Simulation summary

| compound | system | functional | remark | ν_⊥(H) (lower of two modes perpendicular to the path, fixed host) [1/cm] | H local vibrational mode (LVM) frequency, higher of two normal to the migration path, host frozen [1/cm] |
|---|---|---|---|---|---|
| transition state for diffusion of H into the N-terminated ε-TaN(10-11) surface | most weakly bound H adatom at a coverage of 9.5 atoms/nm² (8 per cell), the rest remaining adsorbed, between its most stable surface site and its most stable subsurface site within 2.15 Å of the surface | rev-vdW-DF2 | the highest saddle may be that of a move along the surface; the saddle leads to a state with another adatom moved | 804 | 1488 |